compound	system	functional	remark	defect level (0/-1) above EV of a-SiO2 [eV]	trap depth below the conduction band of amorphous SiO2, 0/-1 transition [eV]
interstitial C near the interface of SiO2 on 4H-SiC(11-20)	4.7 Å into the amorphous SiO2 from interface 1, bonded to 2 O + 1 Si at charge +2, bonded to 1 O + 2 Si at charge -2	HSE06	one site in one model; includes a wider rearrangement of the stack; not converged with the cell's size; this method missed its lab check	4.89	2.58